Calculated properties

gallium arsenide, bismuth substituting for gallium, charge 0, atom: As with 3 Ga at 2.42 to 2.43 Å and 1 Bi at 2.79 Å, 2.8 Å from the defect by PBEsol ΔSCF on r²SCAN geometries (remark: such values missed their lab check; one k-point can split like atoms by about 0.3 eV) -> binding-energy shift of the As 3d photoemission peak from its position in the defect-free material -0.32 eV
zinc-blende AlAs in F-43m, S on As's site, charge +1, atom: As with 4 Al at 2.44 to 2.48 Å, 4.0 Å from the defect by HSE06 ΔSCF on r²SCAN geometries (remark: such values missed their lab check; one k-point can split like atoms by about 0.3 eV) -> binding-energy shift of the As 3d photoemission peak from its position in the defect-free material 0.37 eV
coherent epitaxial film of Al₀.₂₅Ga₀.₇₅As on the (001) surface of GaAs, As atom (bonded to 1 Al at 2.43 Å and 3 Ga at 2.45 to 2.46 Å; 4.0 Å from the defect's centre; 4.9 Å into the Al0.25Ga0.75As from the interface) at Ga on As's site (charge 0; spin moment 2 μB; 4.9 Å into the Al0.25Ga0.75As from the interface) in a stack by r²SCAN ΔSCF on HSE06 geometries (remark: atoms' shifts narrowly missed their lab check; one small model of the interface; the alloy is an ordered stand-in; the mean of any spin-split line) -> As 3d core-level shift relative to the same atom in the defect-free structure -0.17 eV
Al₂O₃ on In₀.₅Ga₀.₅As(001) with As termination, As atom (bonded to 1 H at 1.50 Å, 1 Al at 2.45 Å, 1 Ga at 2.52 Å and 1 In at 2.65 Å; bonded to the added H; 1.4 Å into the In0.5Ga0.5As from the interface) at a regular As-As bond with added 2 H (charge 0; 1.2 Å into the In0.5Ga0.5As from the interface) in a stack by PBEsol ΔSCF on HSE06 geometries (remark: atoms' shifts narrowly missed their lab check; one small model of the interface; the alloy is an ordered stand-in; atoms move off their sites) -> As 3d CLS vs. the mean BE in the defect-free In₀.₅Ga₀.₅As interior 0.27 eV, initial-state part of ΔEB(As 3d) w.r.t. the mean EB of interior sites in In₀.₅Ga₀.₅As with the defect absent -0.10 eV, As 3d final-state shift vs. the average peak position in the interior of the pristine In₀.₅Ga₀.₅As 0.37 eV
HfO2 on GaAs(110), As atom (bonded to 3 Ga at 2.42 to 2.46 Å; 0.0 Å from the defect's centre; 0.7 Å into the GaAs from the interface) at an As dangling bond (backed by three Ga) (charge -1; 0.7 Å into the GaAs from the interface) in a stack by r²SCAN ΔSCF on HSE06 geometries (remark: atoms' shifts narrowly missed their lab check; one small model of the interface) -> As 3d CLS vs. the mean BE in the defect-free GaAs interior -0.74 eV